- (21-32) twin interface in hcp Ti: DFT (r2SCAN) shortest Ti–Ti interatomic distance 2.55 angstrom